Simulation summary

At the HSE06 hybrid DFT level, the neutral In self-interstitial (Inᵢ) in In₅Ga₃As₅Sb₃ in #8 (48-atom cell) shows a calculated HOMO-LUMO gap of 0.000 eV.
According to DFT-LDA, TiMoS2Te2 in P-6m2 has an average DOS within approximately ±0.4 eV of the Fermi level of 0.596 states/eV per atom and a max. atomic spin moment m_s of 0.000 Bohr magnetons.
At the OFR2 level, Hg incorporated on the Ga sublattice (HgGa) in ScPtGa in #157 (1 in 9) (remark: doubtful: it includes the strain energy of another functional's geometry) shows a substitution energy E_sub of 0.98 eV.
According to HSE06 hybrid DFT, the (11-20) IrRhZn₄Si₂ surface in #187 (8.1 Å film) (remark: doubtful: the cells may differ in a second way, such as a distortion that only some of them made, so their differences needn't come from the stated change) has a work function of 4.89 eV.
At the OFR2 level, Y substituting for Zr in ZrRu3C in Pm-3m (1 in 8) (remark: doubtful: it includes the strain energy of another functional's geometry) shows a substitution energy E_sub of 0.35 eV.
At the r2SCAN meta-GGA level, neutral Sc on the In site (ScIn) in Sc₄In₂AlN₇ in #12 (42-atom cell, from the pure elements) shows an energy of formation of -4.66 eV.
According to DFT (PBEsol), As incorporated on the O sublattice (AsO) (site 2 of 4) in Cs₂Li₂TiO₄ in #2 (1 in 16) has a substitution energy E_sub of 5.29 eV.
According to DFT (PBEsol), Hf incorporated on the Ti sublattice (HfTi) in YTi₂Co₃ in #123 (1 in 8) (remark: doubtful: the cells may be in different spin or electronic states, so their differences needn't come from the stated change) has a substitution energy E_sub of 0.17 eV.
At the MACE-MPA-0 (machine-learned potential) level, CuGaSn₂O₆ in #146 shows a bulk modulus B of 150 GPa.
According to DFT (PBEsol), the (001) rock-salt ErS surface (10.9 Å film) (remark: not the ground state; doubtful: the cells may be in different spin or electronic states, so their differences needn't come from the stated change) has an average DOS within approximately ±0.2 eV of the Fermi level of 3.381 states/eV per atom.
At the r2SCAN meta-GGA level, a neutral Sr monovacancy (VSr) (site 1 of 2) in SrBiO₃ in #146 (30-atom cell) (remark: doubtful) shows a net spin magnetic moment per cell of 0.251 Bohr magnetons and a max. atomic spin moment m_s of 0.039 Bohr magnetons.
At the HSE12s level, Pt substituting for Cu in 2H-ScCuO2 in P63/mmc (1 in 8) shows a calculated maximum bandgap in the neighbourhood of the Fermi energy of 1.727 eV, a calculated HOMO-LUMO gap of 0.605 eV, a net spin magnetic moment per cell of 1 Bohr magnetons and a max. atomic spin moment m_s of 0.328 Bohr magnetons. When undoped ScCuO2 (phase not stated) is measured, the band gap is 3.5 eV.
According to r2SCAN meta-GGA, the (010) wolframite-type MgMoO₄ surface in #13 (5.7 Å film) has an IP of 7.36 eV.
At the HSE06 hybrid DFT level, a neutral Hf monovacancy (VHf) in Sc₂HfN₃ in #164 (24-atom cell, from the pure elements) (remark: doubtful: it includes the strain energy of another functional's geometry) shows an energy of formation of 4.92 eV.
According to r2SCAN meta-GGA, a neutral Rh monovacancy (VRh) in PdRh₂S₄ in #141 (28-atom cell, from the pure elements) has an energy of formation of 3.04 eV.
At the SevenNet-l3i5 (machine-learned potential) level, Co incorporated on the Fe sublattice (CoFe) (next to 4 Al and 10 Fe) in Fe₃Al in #123 (1 in 24) shows a substitution energy E_sub of -0.36 eV.
At the PET-MAD-S 1.6 (machine-learned potential) level, Ba2GeNAs in P21/m shows a frequency of the lowest Γ-point optical mode (negative values denote imaginary frequencies) of 50.67 cm^-1.
At the PBEsol+D3 level, the (100) surface of Zn5S4Te in I-4 (13.0 Å film) (remark: doubtful: it includes the strain energy of another functional's geometry) shows a surface energy of 1.24 J m-2.
At the PBEsol+DMFT level, the (110) NbCoNiAl surface in #216 (6.3 Å film) shows a highest long-lived on-site d-electron moment in the paramagnetic (PM) phase of 0.276 Bohr magnetons, a max. d-shell μ_inst of 1.778 Bohr magnetons and a m*/m_band of 1.360.
At the vdW-DF-cx level, ZrRh₈Sb₂ in #71 shows an average DOS within approximately ±0.4 eV of the Fermi level of 0.823 states/eV per atom.
According to r2SCAN+rVV10, the (11-20) Co₃Cu surface in #166 (6.1 Å film) has a work function of 4.58 eV.
According to r2SCAN meta-GGA, the neutral Y self-interstitial (Yᵢ) in La₆YS₈ in #139 (30-atom cell) has an average DOS within approximately ±0.4 eV of the Fermi level of 0.493 states/eV per atom.
At the DFT-LDA level, the (110) TaMnRuGa surface in #216 (6.4 Å film) shows an average DOS within approximately ±0.2 eV of the Fermi level of 0.903 states/eV per atom, an electron spin polarization in an energy window around E_F of -29.42 % and a max. atomic spin moment m_s of 2.550 Bohr magnetons.
According to MACE-MPA-0 (machine-learned potential), Sr₂IrCd₂ in #12 has a cell volume per atom of 29.1 A^3/atom.